First-principles data

Within r2SCAN, Ga<sub>2</sub>AlAs<sub>2</sub>Sb [P3m1, No. 156] (+1.5% uniaxial strain along [11-20]) is found to have an E<sub>strained</sub> − E<sub>unstrained</sub> of 1.824 meV/atom and a uniaxial stress (tension positive) of 1.555 GPa. Within PBEsol, RbCdSb [P4/nmm, No. 129] (+2.4% biaxial strain in the (001) plane) (remark: doubtful) is found to have an E<sub>strained</sub> − E<sub>unstrained</sub> of 4.847 meV/atom.